Calculated properties

orthorhombic CaHfO$_3$ (Pnma)
functional: r2SCAN, quasi-harmonic to first order
r²SCAN linear thermal expansion coefficient α$_c$ at room temperature: 12.2 ppm/°C
expt.: linear thermal expansion coefficient 7 10⁻⁶/K (283 to 1573 K)